compound	symmetry	theory	remark	total-energy difference E − E_P63mc [meV atom⁻¹]
3C-SiC	F-43m	PBE+D3(BJ)	doubtful: it includes the strain energy of another functional's geometry	0.50